First-principles data

Task: estimate the rev-vdW-DF2//r2SCAN+rVV10 result for the (2×1)-reconstructed Si0.5Ge0.5(100) surface with every dimer atom capped by a single H, after adsorbing 19.6 × 10¹⁴ O atoms/cm² (surface unit cell of 1.23 nm²) (remark: a rebuilt layer, which a real surface needn't reach; one random arrangement of the alloy; r2SCAN+rVV10 missed its lab check on level shifts).
Answer: change in vacuum level on surface modification, aligned to the potential in the slab interior 0.25 eV

Q: What does rev-vdW-DF2//r2SCAN+rVV10 give for an initially adsorbate-free β-Si3N4(0001) surface in a rearranged configuration, with N atoms replaced at an areal density of 2.0 nm⁻², each by 3 Cl (surface unit cell of 1.50 nm²) (remark: a rebuilt layer, which a real surface needn't reach)?
A: The change in vacuum level on surface modification, aligned to the potential in the slab interior is 0.31 eV.

Q: What does r2SCAN+rVV10 give for HCl-adsorbed α-quartz SiO2(0001) (4.9 molecules/nm², initially bare with Si–O–Si termination) (surface unit cell of 1.44 nm²) (remark: a rebuilt layer, which a real surface needn't reach)?
A: The change in vacuum level on surface modification, aligned to the potential in the slab interior is -0.66 eV.

Task: estimate the RPBE//r2SCAN+rVV10 result for a rearranged form of bare β-Ga2O3(010), after replacing 0.7 O per nm² by S (surface unit cell of 1.37 nm²).
Answer: change in vacuum level on surface modification, aligned to the potential in the slab interior 0.05 eV

Q: What does r2SCAN+rVV10 give for Si(110), with one H on each top Si atom, after adsorbing 6.4 H per nm² (1.25 nm² cell) (remark: a rebuilt layer, which a real surface needn't reach; this method missed its lab check on level shifts)?
A: The change in vacuum level on surface modification, aligned to the potential in the slab interior is 0.03 eV.

Task: estimate the r2SCAN+rVV10 result for AlN(10-10), with one OH on each top Al and one H on each top N, after replacing 2.2 OH per nm² by Cl (surface unit cell of 0.93 nm²) (remark: the starting surface has a lower form).
Answer: change in vacuum level on surface modification, aligned to the potential in the slab interior 0.62 eV

Q: What does rev-vdW-DF2//r2SCAN+rVV10 give for Ge(100) slab with Cl surface coverage of 4.7 atoms per square nanometre, built from the bare p(2×2) surface with buckled dimers (surface unit cell of 1.28 nm²) (remark: r2SCAN+rVV10 missed its lab check on level shifts)?
A: The change in vacuum level on surface modification, aligned to the potential in the slab interior is 1.20 eV.

Q: What does HSE06//r2SCAN+rVV10 give for initially bare a-Al2O3 with 14.4 HCl adsorbed per nm² (surface unit cell of 1.11 nm²) (remark: a rebuilt layer, which a real surface needn't reach; one patch of a glass that a learned potential made)?
A: The change in vacuum level on surface modification, aligned to the potential in the slab interior is 0.44 eV.